Computed values

Q: What does r²SCAN+D3(BJ)-ATM give for bismuth at the tellurium position (Bi_Te) (next to 2 Ba and 2 La) in BaLa2Te4 [Cmcm, no. 63] (1 in 16)?
A: The total magnetic moment per cell is 1 Bohr magnetons and the largest local magnetic moment (spin contribution) is 0.472 Bohr magnetons.

Q: What does GGA-PBEsol give for nitrogen at the oxygen position (N_O) in Mg2SiO4 [I-42d, no. 122] (1 in 24)?
A: The total magnetic moment per cell is 1 Bohr magnetons and the largest local magnetic moment (spin contribution) is 0.558 Bohr magnetons.

Task: estimate the GGA-PBEsol result for Zr substituting for Ga in zinc-blende GaSb [F-43m] (1 in 16) (remark: doubtful: the moment doesn't fit the electron count, so bands are partly filled on this k-mesh).
Answer: total magnetic moment per cell 0.780 Bohr magnetons and largest local magnetic moment (spin contribution) 0.392 Bohr magnetons

Q: What does GGA-PBEsol give for a neutral nickel antisite on the copper site (Ni_Cu) in PtNiCu2 [I4/mmm, no. 139] (32-atom cell) (remark: doubtful)?
A: The total magnetic moment per cell is 2.617 Bohr magnetons.

Q: What does GGA-PBEsol give for a neutral calcium antisite on the indium site (Ca_In) (site 1 of 2) in CaIn2PbBr6 [R3, no. 146] (30-atom cell)?
A: The total magnetic moment per cell is 1 Bohr magnetons and the largest local magnetic moment (spin contribution) is 0.212 Bohr magnetons.

Task: estimate the AM05 result for bismuth at the tin position (Bi_Sn) in Rb2Sn2O3 [R-3m, no. 166] (12.5% Bi) (remark: doubtful: the moment doesn't fit the electron count, so bands are partly filled on this k-mesh).
Answer: total magnetic moment per cell 0.893 Bohr magnetons and largest local magnetic moment (spin contribution) 0.358 Bohr magnetons

Q: What does vdW-DF2 give for barium at the rubidium position (Ba_Rb) in RbBS3 [P2_1/c, no. 14] (1 in 8)?
A: The total magnetic moment per cell is 1.005 Bohr magnetons and the largest local magnetic moment (spin contribution) is 0.310 Bohr magnetons.

Task: estimate the LAK result for Zn substituting for Sn in rutile SnO2 [P42/mnm] (1 in 8).
Answer: total magnetic moment per cell 1.969 Bohr magnetons and largest local magnetic moment (spin contribution) 0.249 Bohr magnetons

Task: estimate the LDA result for palladium at the cobalt position (Pd_Co) (site 2 of 2) in RhCo2Ni3Al6 [Amm2, no. 38] (1 in 4) (remark: doubtful).
Answer: total magnetic moment per cell 0.669 Bohr magnetons

Q: What does LDA give for a neutral cadmium vacancy (V_Cd) (next to 2 S and 2 Te) in Cd4S3Te [P-4m2, no. 115] (32-atom cell) (remark: doubtful: the moment doesn't fit the electron count, so bands are partly filled on this k-mesh)?
A: The total magnetic moment per cell is 0.734 Bohr magnetons and the largest local magnetic moment (spin contribution) is 0.238 Bohr magnetons.

Q: What does r²SCAN+rVV10 give for a neutral arsenic vacancy (V_As) (site 2 of 5) in InGaAl3As5 [Cm, no. 8] (30-atom cell) (remark: doubtful)?
A: The total magnetic moment per cell is 0.333 Bohr magnetons and the largest local magnetic moment (spin contribution) is 0.043 Bohr magnetons.

Task: estimate the r²SCAN result for a neutral aluminum vacancy (V_Al) in In2GaAl2N5 [I-4m2, no. 119] (50-atom cell).
Answer: total magnetic moment per cell 3 Bohr magnetons and largest local magnetic moment (spin contribution) 0.610 Bohr magnetons

Task: estimate the HSE result for a neutral gallium antisite on the antimony site (Ga_Sb) in Ga3AlP2Sb2 [C2, no. 5] (32-atom cell) (remark: doubtful).
Answer: total magnetic moment per cell 2 Bohr magnetons

Q: What does PBEsol+U give for neutral hydrogen in an interstitial position (H_i) in HgCoC4N4S4 [C2, no. 5] (28-atom cell)?
A: The total magnetic moment per cell is 5 Bohr magnetons and the largest local magnetic moment (spin contribution) is 2.670 Bohr magnetons.

Task: estimate the GGA-PBEsol result for gadolinium at the titanium position (Gd_Ti) in TiO2-II [Pbcn, no. 60] (1 in 8).
Answer: total magnetic moment per cell 6.001 Bohr magnetons and largest local magnetic moment (spin contribution) 6.631 Bohr magnetons

Q: What does GGA-PBEsol give for a neutral gallium vacancy (V_Ga) in LiCd2GaS4 [I-42m, no. 121] (32-atom cell) (remark: doubtful: the moment doesn't fit the electron count, so bands are partly filled on this k-mesh)?
A: The total magnetic moment per cell is 2.295 Bohr magnetons and the largest local magnetic moment (spin contribution) is 0.269 Bohr magnetons.

Q: What does r²SCAN+D3(BJ) give for iodine at the polonium position (I_Po) in K3TaSe2Po2 [Fmm2, no. 42] (1 in 8)?
A: The total magnetic moment per cell is 1 Bohr magnetons and the largest local magnetic moment (spin contribution) is 0.547 Bohr magnetons.

Q: What does r²SCAN give for In substituting for V in V4PS8 [F-43m] (1 in 8) (remark: doubtful)?
A: The total magnetic moment per cell is 7.017 Bohr magnetons.

Task: estimate the r²SCAN result for vanadium at the manganese position in Mn2Al5 [R-3m, no. 166] (1 in 8) (remark: doubtful).
Answer: total magnetic moment per cell 18.41 Bohr magnetons

Task: estimate the rSCAN result for a neutral arsenic vacancy (V_As) (site 3 of 8) in Ga3Al5As8 [Pm, no. 6] (32-atom cell).
Answer: total magnetic moment per cell 0.939 Bohr magnetons and largest local magnetic moment (spin contribution) 0.082 Bohr magnetons

Task: estimate the BEEF-vdW result for Sc substituting for Zn in zinc-blende ZnS [F-43m] (1 in 27) (remark: doubtful: the moment doesn't fit the electron count, so bands are partly filled on this k-mesh).
Answer: total magnetic moment per cell 0.747 Bohr magnetons and largest local magnetic moment (spin contribution) 0.495 Bohr magnetons

Q: What does PBEsol+SOC give for Ag substituting for Mo in alpha-MoO3 [Pnma] (12.5% Ag) (remark: doubtful: the moment doesn't fit the electron count, so bands are partly filled on this k-mesh)?
A: The total magnetic moment per cell is 2.14 Bohr magnetons, the largest local magnetic moment (spin contribution) is 0.847 Bohr magnetons and the largest orbital moment magnitude on any atom is 0.014 Bohr magnetons.

Task: estimate the GGA-PBEsol result for a neutral tantalum vacancy (V_Ta) (site 1 of 3) in Ta3NbO10 [P1, no. 1] (28-atom cell).
Answer: total magnetic moment per cell 1 Bohr magnetons and largest local magnetic moment (spin contribution) 0.286 Bohr magnetons

Q: What does AM05 give for a neutral Mn interstitial in K3MnH5 [I4/mcm] (36-atom cell) (remark: not the ground state)?
A: The total magnetic moment per cell is 21 Bohr magnetons and the largest local magnetic moment (spin contribution) is 4.077 Bohr magnetons.

Task: estimate the GGA-PBEsol result for a neutral chlorine vacancy (V_Cl) (1-fold site) in TlZnCl3 [C2/m, no. 12] (30-atom cell).
Answer: total magnetic moment per cell 1 Bohr magnetons and largest local magnetic moment (spin contribution) 0.196 Bohr magnetons

Task: estimate the r²SCAN result for the neutral tin self-interstitial (Sn_i) in ZrMn6GaSn5 [P-6m2, no. 187] (39-atom cell) (remark: doubtful).
Answer: total magnetic moment per cell 59.44 Bohr magnetons

Task: estimate the r²SCAN result for a neutral scandium vacancy (V_Sc) (site 2 of 2) in YScO3 [R3, no. 146] (30-atom cell).
Answer: total magnetic moment per cell 3 Bohr magnetons and largest local magnetic moment (spin contribution) 0.764 Bohr magnetons

Q: What does r²SCAN+rVV10 give for Pb substituting for Bi in FeBi2HfO6 [P21/c] (1 in 8)?
A: The total magnetic moment per cell is 17 Bohr magnetons and the largest local magnetic moment (spin contribution) is 3.752 Bohr magnetons.

Task: estimate the vdW-DF-C09 result for Ti substituting for Au in NbAu2 [P6/mmm] (1 in 18) (remark: doubtful).
Answer: total magnetic moment per cell 0.001 Bohr magnetons

Task: estimate the r²SCAN result for a neutral scandium vacancy (V_Sc) (site 2 of 2) in LiSc2NbO6 [R3, no. 146] (40-atom cell).
Answer: total magnetic moment per cell 1 Bohr magnetons and largest local magnetic moment (spin contribution) 0.765 Bohr magnetons

Task: estimate the LDA result for a neutral phosphorus vacancy (V_P) in BSiPN4 [R3, no. 146] (49-atom cell).
Answer: total magnetic moment per cell 1 Bohr magnetons and largest local magnetic moment (spin contribution) 0.706 Bohr magnetons

Task: estimate the LAK result for tantalum at the molybdenum position (Ta_Mo) in β-ZnMoO4 (1 in 4).
Answer: total magnetic moment per cell 0.995 Bohr magnetons and largest local magnetic moment (spin contribution) 0.138 Bohr magnetons